Simulation summary

Task: estimate the ωB97M-V//r2SCAN+rVV10 result for CF4 on α-cristobalite SiO2(101) with 2.4 trimethylsiloxy and 2.4 OH groups per nm² (non-dissociative adsorption, θ = 0.61 nm⁻²) (remark: not checked against measurements; one of several forms of this termination).
Answer: adsorption energy (negative if bound) -0.29 eV

Q: What does GGA-PBEsol give for In interstitial migration in monoclinic ZrO2 (P2_1/c) (path: the lowest for long-range travel within one plane, charge +1) (remark: a rival form or path lies close; not checked against measurements)?
A: The lowest principal value of the saddle's elastic dipole less the ground state's orientation average (positive if it expands the crystal) is -9.7 eV, the middle principal value of the saddle's elastic dipole less the ground state's orientation average (positive if it expands the crystal) is 13.8 eV and the highest principal value of the saddle's elastic dipole less the ground state's orientation average (positive if it expands the crystal) is 16.0 eV.

Q: What does ωB97M-V//ωB97X-D3(BJ) give for the gas-phase dissociation InH(OH)⁺ → InH⁺ + OH (remark: not checked against measurements)?
A: The dissociation energy at 0 K is 3.35 eV.

Task: estimate the RPBE ΔSCF on r2SCAN+rVV10 geometries result for a Cl atom (bonded to Ta; Cl-Ta 2.36 Å) of intact adsorbed TaCl5 on bare CoSi2(111), ending in a Si-Co-Si trilayer (coverage 0.91 per nm²) (remark: not checked against measurements; at best metastable, as a reacted form is lower; a charge-transfer final state, so the main line may lie higher).
Answer: core-level Cl 2p3/2 binding-energy shift (relative to Cl bonded to Ta in gaseous TaCl5, 2.27 Å from its heavy neighbour, after adding the adsorbate-free surface's work function) -3.26 eV

Q: What does HSE06 hybrid DFT give for defect complex of an oxygen vacancy and an added hydrogen atom near the a-HfO2/a-In3GaZn2O8 heterointerface (within non-crystalline In3GaZn2O8, 1.2 Å from interface no. 1) (remark: one site in one model; the passivant doesn't stay bonded at the defect; its depth differs with its charge)?
A: The net spin moment (charge state +3) is 0.00 μB, the length of the H atom's shortest bond, to O (charge state +3) is 0.985 Å and the intrinsic atomic orbital (IAO) charge of the H atom (charge state +3) is 0.38 e.

Task: estimate the binary-encounter-Bethe (BEB) theory on Hartree-Fock orbitals with an ωB97M-V threshold result for gaseous TaCl (name: tantalum monochloride) (remark: not checked against measurements; its ionization threshold is unsure; Hartree-Fock's electronic state may differ from DFT's; a ground state's spin is unsure).
Answer: electron-impact ionization rate coefficient (Maxwellian electrons, kT = 2 eV) 7.7e-16 m³/s, electron-impact ionization rate coefficient (Maxwellian electrons, kT = 3 eV) 4.3e-15 m³/s, electron-impact ionization rate coefficient (Maxwellian electrons, kT = 5 eV) 2e-14 m³/s and electron-impact ionization rate coefficient (Maxwellian electrons, kT = 10 eV) 8e-14 m³/s

Q: What does optB88-vdW//rev-vdW-DF2 give for NH* → H* + N* on Al/Sc-terminated Al3Sc(111) (remark: the same calculation in rev-vdW-DF2 missed its lab check)?
A: The activation barrier from the adsorbed reactant is 1.71 eV.

Q: What does transition-state theory on r2SCAN+rVV10 give for the reaction MoO2Cl2 → MoO2Cl* + Cl* at a full inhibitor layer of 1,2,4-triazole (bound by triazole → C2H3N3*; 2.6 per nm²), less one molecule per cell, on clean Mo(110) surface (cell footprint 1.54 nm², gas pressure set to 10 Pa) (remark: not checked against measurements; an upper limit; with estimated vibrations)?
A: The log10 of the reaction probability per collision (400 °C) is 0.0.

Q: What does ωB97X-D3(BJ) give for gaseous BMeI⁺ (singlet, cation of: iodo(methyl)boron)?
A: The Hirshfeld charge on the B atom is 0.36 e, the Hirshfeld charge on the methyl ligand is 0.22 e and the Hirshfeld charge on the I atom is 0.42 e.

Task: estimate the ωB97X-D3(BJ) result for the gas-phase reaction Si(CH3)2(N(CH3)2)2 + SiH(NH2)3 → SiH(CH3)2(N(CH3)2) + Si(NH2)3(N(CH3)2) (second reactant: a molecular model of a hydride on nitride; surface modeled: silicon nitride).
Answer: Si-H distance (new bond in the first product) 1.49 Å, Si-H Mayer bond order (new bond in the first product) 0.94, Hirshfeld charge on the Si in the first product 0.39 e, Si-N distance (new bond in the second product) 1.72 Å, Si-N Mayer bond order (new bond in the second product) 1.11 and Hirshfeld charge on the Si in the second product 0.47 e

Task: estimate the r2SCAN+rVV10 result for an inhibitor layer of iodoethane (bound by EtI → C2H4* + I* + ½ H2) on clean Ru(0001) surface (lateral cell area: 1.57 nm²) (remark: this method missed its lab check on layers' densities and losses; the first product reacted further).
Answer: saturation coverage (until sites run out or further molecules gain over 1.9 eV less than the first) 2.5 molecules per nm²

Task: estimate the rev-vdW-DF2 result for the decomposition of adsorbed CuO(acac) to adsorbed Cu(acac) and an adsorbed O atom on Cu(111) (acac: acetylacetonate) (remark: the saddle has no imaginary mode on a rigid slab).
Answer: Cu-O distance in the transition state (breaking bond) 2.77 Å, net Bader charge on the adsorbate in the transition state -1.00 e and zero-point correction to the forward barrier -0.01 eV